First-principles data

At the DFT-HSE06 level, MgGaAlSe4 (I-4) shows a calculated direct band gap of 3.37 eV, a bandgap calculated with spin–orbit coupling (SOC) of 3.25 eV and a calculated smallest same-k valence-to-conduction gap with SOC of 3.25 eV.
According to DFT-r2SCAN, La3Pd4Zn4 (No. 71) has an interband contribution to ε2 at 0.5 eV of 84, an interband contribution to ε2 at 0.75 eV of 63, an interband contribution to ε2 at 1 eV of 46, an interband contribution to ε2 at 1.25 eV of 27, an interband contribution to ε2 at 1.5 eV of 22 and an interband contribution to ε2 at 2 eV of 14.
According to DFT-r2SCAN, ScHfTi (P-6m2) has a spontaneous magnetization of 0.11 T and a P(EF) of -29 %.
At the r²SCAN+U+rVV10 level, CsMnInCl6 (P312) shows a cell volume per atom of 32.0 Å^3/atom.
At the DFT-r2SCAN level, Ag6Ba2La (No. 191) shows a mean Ba Bader volume of 27.5 Å3, a mean La Bader volume of 25.9 Å3 and a mean Ag Bader volume of 28.2 Å3.
At the r²SCAN+U level, CrF6MnRb (No. 149) shows an energy above the convex hull of 8 meV/atom and a theoretical density of 3.31 g cm⁻³. As measured, CrF6MnRb (cubic, Fd-3m) has a density of 3.768 g/cm³ (X-ray density).
According to DFT-r2SCAN, InNb6Te8 (No. 174) has a spectral reflectance R(λ) at 450 nm of 43 %, a spectral reflectance R(λ) at 550 nm of 45 %, a spectral reflectance R(λ) at 633 nm of 47 % and a spectral reflectance R(λ) at 650 nm of 47 %.
According to DFT-r2SCAN, K4P4O8N4H4·4H2O (No. 14) has an electron effective mass for density of states calculations of 0.56 m0, a Nc at 300 K of 1.1e+19 cm^-3, a ΔE to next CB of 0.79 eV, a hole eff. mass of 46 m0, a density of states effective mass of holes of 17 m0 and an effective density of states in the valence band at 300 K of 1.8e+21 cm^-3.
At the DFT-r2SCAN level, CaIn6Pd4 (No. 187) shows a calcium 3d density of states at the Fermi energy per eV per calcium atom of 0.30, a palladium 4d density of states at the Fermi energy per eV per palladium atom of 0.20, an indium 5s density of states at the Fermi energy per eV per indium atom of 0.082 and an indium 5p density of states at the Fermi energy per eV per indium atom of 0.32.
At the r²SCAN+rVV10 level, Ba8Cl4P3Rh (No. 166) shows a valence-band separation Ev1 − Ev2 of 0.04 eV.
At the r²SCAN+rVV10 level, C24H44Cu2O10 (No. 2) shows a 45 component of the elastic stiffness tensor in Voigt notation of -1.2 GPa, a 46 component of the elastic stiffness tensor in Voigt notation of -0.2 GPa and a 56 component of the elastic stiffness tensor in Voigt notation of -0.5 GPa.
According to DFT-r2SCAN, Pd6PtCu (P4/mmm) has a platinum site moment of 0.38 Bohr magnetons and a copper site moment of 0.04 Bohr magnetons.
At the DFT-r2SCAN level, ScSi2 (No. 63) shows a Si–Si nearest-neighbor distance of 2.36 Å and a NN Sc–Si separation of 2.73 Å.
According to DFT-r2SCAN, BeCl4LiRb (No. 11) has a cell volume per atom of 23.5 Å^3/atom.
At the DFT-HSE06 level, HoK2LaS4 (No. 10) (remark: 4f levels left out) shows a calculated direct band gap of 3.31 eV.
At the DFT-r2SCAN level, Hf4MgRu5 (No. 123) shows a cell volume per atom of 16.5 Å^3/atom.